According to r²SCAN, the (Al(Zr) + H(i)) complex in HfZrO4 (HZO) (Pc) (total magnetic moment 1 μB for q = +1 and 0 μB for q = 0) (remark: the same atoms are lower as another defect; one charge would lose its carrier to a band; such values missed their lab check) has an effective phonon energy ħΩ in charge state +1, along the +1/0 configuration coordinate of 22 meV, a ΔE_rel at q = 0, initial geometry q = +1 of 1.42 eV, a S (q = 0, from the q = +1 geometry) of 36, an effective phonon energy ħΩ in charge state 0, along the +1/0 configuration coordinate of 35 meV and a 0 K emission peak width (FWHM) for capture of a CBM electron by the +1 charge state of 0.60 eV.